Calculated properties

Q: What does HSE06 on r2SCAN geometries give for an O atom (bonded to 2 In, 1 Ga and 1 Zn; 3.05 Å from the defect) at an O vacancy (charge 0; the missing O was bonded to 2 In and 1 Zn; nearest metals Zn at 1.6 Å, In at 1.9 Å, In at 1.9 Å, Ga at 3.3 Å and Zn at 3.6 Å) in amorphous InGaZnO4 quenched at 3 K/ps (remark: such values missed their lab check; a learned potential made the glass)?
A: The nuclear quadrupole coupling constant C_Q of ¹⁷O is 2.84 MHz.